Simulation summary

bare Ru(0001), reaction HfCp(NMe2)3 → Hf(C5H5)(NMe2)2* + NMe2* (HfCp(NMe2)3 = (cyclopentadienyl)tris(dimethylamido)hafnium) at a full inhibitor layer of butyltrihydroxysilane (bound by Si(nBu)(OH)3 → SiC4H11O3* + ½ H2; 5.1 per nm²), 1.57 nm² cell
functional: optB88-vdW//r2SCAN+rVV10
remark: not checked against measurements; a surface atom is drawn up, over an unknown barrier; from a constrained structure, not a true saddle
ΔETS (vs. separated reactants): 4.76 eV
activation energy from the adsorbed state: 5.70 eV
transition-state energy difference between the inhibited and uninhibited surfaces (inhibited − uninhibited, each at its best site): 6.46 eV

pristine Cu(100), reaction MoCl5 → MoCl4* + Cl* at a full inhibitor layer of butanethiol (bound by BuSH → C4H9S* + ½ H2; 5.9 per nm²), less one molecule per cell,, surface cell area 1.01 nm²
functional: r2SCAN+rVV10
remark: not checked against measurements; an inhibitor lifts off the surface, over an unknown barrier; includes a rearrangement of the surface; the inhibitors move aside, over an unknown barrier; the reference layer relaxed to a lower form; the top may be a constrained point on the way into the layer
ΔETS (vs. separated reactants): -0.49 eV
transition-state energy difference between the inhibited and uninhibited surfaces (inhibited − uninhibited, each at its best site): 3.70 eV

clean (100) surface of TiN, reaction [C5H8N]* + Ru(tmm)(CO)3 → [C5H8N]Ru(tmm)(CO)2* + CO (Ru(tmm)(CO)3 = tricarbonyl(trimethylenemethane)ruthenium) at a full inhibitor layer of pentanenitrile (bound by BuCN → C5H8N* + ½ H2; 2.8 per nm²), surface cell area 1.78 nm²
functional: r2SCAN+rVV10
remark: not checked against measurements
ΔETS (vs. separated reactants): 1.01 eV
adsorbed-product state energy with respect to the isolated reactants: 0.73 eV
reaction energy between isolated reactants and isolated products: 0.53 eV

surface-hydroxylated (-111)-oriented monoclinic HfO2 carrying 2.3 terminally bound and 2.3 bridged OH per nm², reaction Ru(tmm)(CO)3 → Ru(tmm)(CO)2* + CO (Ru(tmm)(CO)3 = tricarbonyl(trimethylenemethane)ruthenium) at a full inhibitor layer of (dimethylamino)trimethylsilane (bound by SiMe3(NMe2) + H* → SiC3H9* + C2H7N; 3.1 per nm²), surface cell area 1.31 nm²
functional: ωB97M-V//r2SCAN+rVV10
remark: not checked against measurements; from a constrained structure, not a true saddle
ΔETS (vs. separated reactants): 4.06 eV
activation energy from the adsorbed state: 4.54 eV
transition-state energy difference between the inhibited and uninhibited surfaces (inhibited − uninhibited, each at its best site): 3.49 eV